Simulation summary

compound; symmetry; system; theory; atomic volume [Å3/atom]
tetragonal BaWO₄; -; -2.25% biaxial strain in the (001) plane; DFT-PBEsol; 16.2
TaVB₄; Pmma, #51; -; MACE-MPA-0 (machine-learned potential); 8.5
Ta₆Mo; I4/mmm, #139; at 1.5 GPa; DFT-PBEsol; 17.2
Ca₂Pd₃AgGa₄; P4̄m2, #115; -1% biaxial strain in the (001) plane; DFT-r2SCAN; 19.0